Computed values

- gas-phase insertion MoHCp(CO)3 + SiH2 → Mo(SiH3)Cp(CO)3: transition-state theory with Eckart tunneling on r²SCAN-D4//ωB97X-D3(BJ) (remark: the same calculation in ωB97M-V missed its lab check on rates; a lower saddle may exist; one step's saddle wasn't found in DFT; overstated, as the saddle lies below the reactants; may be far slower at low pressure) log10 of the rate constant in cm³ molecule⁻¹ s⁻¹ (100 °C, high-pressure limit) -9.4, log10 of the rate constant in cm³ molecule⁻¹ s⁻¹ (200 °C, high-pressure limit) -9.3, log10 of the rate constant in cm³ molecule⁻¹ s⁻¹ (300 °C, high-pressure limit) -9.3, log10 of the rate constant in cm³ molecule⁻¹ s⁻¹ (400 °C, high-pressure limit) -9.2
- gas-phase reaction HfCpCl3 + Si(NH2)(OSiH3)3 → Hf(NHSi(OSiH3)3)CpCl2 + HCl, second reactant: a molecular model of an amino group on oxide; surface modeled: silicon oxynitride: transition-state theory with Eckart tunneling on PW6B95-D3(BJ)//ωB97X-D3(BJ) (remark: not checked against measurements; another of the model's groups binds in the highest saddle, which may lie too low) log10 of the rate constant in cm³ molecule⁻¹ s⁻¹ (100 °C, high-pressure limit) -22.6, log10 of the rate constant in cm³ molecule⁻¹ s⁻¹ (200 °C, high-pressure limit) -21.8, log10 of the rate constant in cm³ molecule⁻¹ s⁻¹ (300 °C, high-pressure limit) -21.3, log10 of the rate constant in cm³ molecule⁻¹ s⁻¹ (400 °C, high-pressure limit) -20.9
- gas-phase protolysis ScCp2Cl + CH3OH → Sc(CH3O)CpCl + CpH: transition-state theory with Eckart tunneling on ωB97M-V//ωB97X-D3(BJ) (remark: this method missed its lab check on rates) log10 of the rate constant in cm³ molecule⁻¹ s⁻¹ (100 °C, high-pressure limit) -19.9, log10 of the rate constant in cm³ molecule⁻¹ s⁻¹ (200 °C, high-pressure limit) -18.9, log10 of the rate constant in cm³ molecule⁻¹ s⁻¹ (300 °C, high-pressure limit) -18.2, log10 of the rate constant in cm³ molecule⁻¹ s⁻¹ (400 °C, high-pressure limit) -17.6
- protonolysis reaction AlF3(g) + HBr(g) → AlBrF2(g) + HF(g): transition-state theory with Eckart tunneling on r²SCAN-D4//ωB97X-D3(BJ) (remark: the same calculation in ωB97M-V missed its lab check on rates; overstated, as the saddle lies below the reactants) log10 of the rate constant in cm³ molecule⁻¹ s⁻¹ (100 °C, high-pressure limit) -12.7, log10 of the rate constant in cm³ molecule⁻¹ s⁻¹ (200 °C, high-pressure limit) -11.8, log10 of the rate constant in cm³ molecule⁻¹ s⁻¹ (300 °C, high-pressure limit) -11.2, log10 of the rate constant in cm³ molecule⁻¹ s⁻¹ (400 °C, high-pressure limit) -10.9
- gas-phase protolysis Pt(CH3)2(cod) + CH3CH(CH3)OH → Pt(CH3CH(CH3)O)(CH3)(cod) + CH4, cod: 1,5-cyclooctadiene: transition-state theory with Eckart tunneling on PW6B95-D3(BJ)//ωB97X-D3(BJ) (remark: the same calculation in ωB97M-V missed its lab check on rates) log10 of the rate constant in cm³ molecule⁻¹ s⁻¹ (100 °C, high-pressure limit) -33.1, log10 of the rate constant in cm³ molecule⁻¹ s⁻¹ (200 °C, high-pressure limit) -29.7, log10 of the rate constant in cm³ molecule⁻¹ s⁻¹ (300 °C, high-pressure limit) -27.4, log10 of the rate constant in cm³ molecule⁻¹ s⁻¹ (400 °C, high-pressure limit) -25.7
- the gas-phase protolysis Mo((CH3)3CN)2(N(CH3)2)2 + CH3OH → Mo((CH3)3CN)2(N(CH3)2)(CH3O) + HN(CH3)2: transition-state theory with Eckart tunneling on ωB97M-V//ωB97X-D3(BJ) (remark: this method missed its lab check on rates) log10 of the rate constant in cm³ molecule⁻¹ s⁻¹ (100 °C, high-pressure limit) -16.7, log10 of the rate constant in cm³ molecule⁻¹ s⁻¹ (200 °C, high-pressure limit) -16.5, log10 of the rate constant in cm³ molecule⁻¹ s⁻¹ (300 °C, high-pressure limit) -16.4, log10 of the rate constant in cm³ molecule⁻¹ s⁻¹ (400 °C, high-pressure limit) -16.2
- gas-phase ligand exchange Ti(CH3)2CpCl + Al(CH3)3 → Ti(CH3)3Cp + Al(CH3)2Cl: transition-state theory with Eckart tunneling on r²SCAN-D4//ωB97X-D3(BJ) (remark: not checked against measurements; overstated, as the saddle lies below the reactants) log10 of the rate constant in cm³ molecule⁻¹ s⁻¹ (100 °C, high-pressure limit) -13.5, log10 of the rate constant in cm³ molecule⁻¹ s⁻¹ (200 °C, high-pressure limit) -13.5, log10 of the rate constant in cm³ molecule⁻¹ s⁻¹ (300 °C, high-pressure limit) -13.8, log10 of the rate constant in cm³ molecule⁻¹ s⁻¹ (400 °C, high-pressure limit) -14.1
- the gas-phase oxidative addition MoI4 + CH3OH → MoH(CH3O)I4: transition-state theory with Eckart tunneling on PBE0-D3(BJ)//ωB97X-D3(BJ) (remark: the same calculation in ωB97M-V missed its lab check on rates; spin-contaminated; needs a change of spin, so may be far slower; may be far slower at low pressure; a path in another spin may be far faster) log10 of the rate constant in cm³ molecule⁻¹ s⁻¹ (100 °C, singlet path, high-pressure limit) -38.8, log10 of the rate constant in cm³ molecule⁻¹ s⁻¹ (200 °C, singlet path, high-pressure limit) -33.4, log10 of the rate constant in cm³ molecule⁻¹ s⁻¹ (300 °C, singlet path, high-pressure limit) -29.9, log10 of the rate constant in cm³ molecule⁻¹ s⁻¹ (400 °C, singlet path, high-pressure limit) -27.4